Calculated properties

r²SCAN gives BaCu6STe6 (P2) a mean Bader basin volume V_Bader of Ba of 27.1 Å³, a mean Bader basin volume V_Bader of Cu of 14.5 Å³, a mean Bader basin volume V_Bader of Te of 33.2 Å³ and a mean Bader basin volume V_Bader of S of 20.1 Å³.
r²SCAN predicts that Ag3Gd3Ge2Si (P-62m) has an enthalpy of formation of -0.65 eV/atom.
HSE06 predicts that Ba2O9V3 (P21) has a calculated smallest valence-to-conduction band separation at the same k-point of 3.26 eV.
r²SCAN+U gives Fe2O18Se6Zn3 (P21/c) a single-crystal elastic constant C11 of 129 GPa, a single-crystal elastic constant C12 of 33.2 GPa, a single-crystal elastic constant C13 of 45.3 GPa, a single-crystal elastic constant C22 of 71.3 GPa, a single-crystal elastic constant C23 of 33.5 GPa and a single-crystal elastic constant C33 of 78.5 GPa.
r²SCAN+rVV10 gives C16H20CoO10 (P-1) a number of 2p electrons per oxygen atom in filled states of 4.8 and an O 2p-band center vs. VBM (occupied states) of -5.45 eV.
r²SCAN gives Au2CoLa8 (C2/m) a number of 5d electrons per lanthanum atom in filled states of 2.3, a DOS-weighted average of E − E_F over occupied La 5d states of -1.28 eV, a number of 4f electrons per lanthanum atom in filled states of 0.1, a DOS-weighted average of E − E_F over occupied La 4f states of -1.05 eV, a number of 3d electrons per cobalt atom in filled states of 7.7 and a DOS-weighted average of E − E_F over occupied Co 3d states of -1.96 eV.
r²SCAN predicts that β-Ni3Sb (Fm-3m) has a dip position in the reflection spectrum of 510 nm and a reflectance at the dip minimum of 35 %.
r²SCAN gives B2Pd13Y3 (P6/mmm) an interband contribution to ε_2 at 0.5 eV of 66, an interband contribution to ε_2 at 0.75 eV of 47, an interband contribution to ε_2 at 1 eV of 42, an interband contribution to ε_2 at 1.25 eV of 36, an interband contribution to ε_2 at 1.5 eV of 27 and an interband contribution to ε_2 at 2 eV of 18.
r²SCAN+U shifted to the HSE06 gap gives TiSb3(PO4)6 (R3) a long-wavelength limit of the optical refractive index n_∞ of 1.81, an electronic contribution to the dielectric constant of 3.26, a RI at 589 nm of 1.75, a Δn (long-wavelength limit) of 0.047, a birefringence at 589 nm of 0.075 and a direct absorption edge (α = 1 μm⁻¹) of 1.38 eV.
r²SCAN gives TiNb2Al (P4/mmm) (remark: elastically unstable) a single-crystal elastic constant C11 of 154 GPa, a single-crystal elastic constant C12 of 200 GPa, a single-crystal elastic constant C13 of 98.3 GPa, a single-crystal elastic constant C33 of 246 GPa, a single-crystal elastic constant C44 of 69.0 GPa and a single-crystal elastic constant C66 of 117 GPa.
r²SCAN predicts that Mg5PdIn2Ga2 (P4/mbm) has a spectral width of the hyperbolic regime of 0.00 eV and an average interband dielectric loss factor ε″ over the 800–2500 nm band of 86.
r²SCAN gives B2Pt8Si (C2/m) a single-crystal elastic constant C46 of -39.6 GPa.